{"formula": "Sc2Co3Al", "case": "(10-10) film, about 9 Å thick (on the ordered crystal's own axes)", "xc": "r2SCAN meta-GGA", "net magnetic moment μ [μB/atom]": 0.6}